Cd2MgS3 (space group P-3m1), +4.5% (0001) biaxial strain
functional: DFT (r2SCAN)
remark: without LO-TO splitting
highest zone-center phonon: 294 cm-1

In2ZnS2Se2 (space group C2)
functional: DFT (r2SCAN)
formation energy: -0.8 eV/atom

AuIr3 (space group R-3m)
functional: DFT (r2SCAN)
lattice constant a: 2.757 Å
lattice constant c: 27.28 Å
density: 21.46 g/cm³
mean distance to the nearest neighbour: 2.697 Å
shortest distance from Ir to its first shell of neighbours: 2.677 Å
longest distance from Ir to its first shell of neighbours: 2.874 Å

SrSb2O4 (space group C2/m)
functional: r2SCAN+D3(BJ)
mean distance from the Sb site to its 4 nearest neighbours: 2.081 Å

Te4AsP3Cl4 (space group P3m1)
functional: rVV10
remark: doubtful: it relaxed to a cell whose proportions differ from the given one's by over 8%
computed band gap: 0.6 eV

GaYLaSi (space group F-43m)
functional: PBEsol+SOC
computed band gap: 0.0 eV

ZnLaCaSbO6 (space group Cm)
functional: DFT (r2SCAN)
volume: 12 Å³/atom

SnGe8Si3 (space group P3m1)
functional: GFN1-xTB (tight binding)
volume: 24 Å³/atom

YSH (space group P63/mmc), biaxially strained by +2% in the (11-20) plane, cell otherwise fixed
functional: SCAN+rVV10
energy relative to the unstrained cell: 7.194 meV/atom
mean in-plane stress, positive in tension: 4.399 GPa

Pt2CsFr3H4 (space group Amm2), -1.5% (100) biaxial strain
functional: r2SCAN-L
volume: 27 Å³/atom

WCr3Sb8 (space group P422), -3.6% (110) biaxial strain
functional: r2SCAN+SOC
magnetic moment: 0.8 μB/atom

AuRhMg4 (space group P4/mmm)
functional: DFT (PBEsol)
elastic constant C33: 68.27 GPa
elastic constant C44: 65.62 GPa
Poisson's ratio (Hill average): 0.259
longitudinal speed of sound in a polycrystal: 4.409 km/s
transverse speed of sound in a polycrystal: 2.514 km/s
elastic Debye temperature: 319.9 K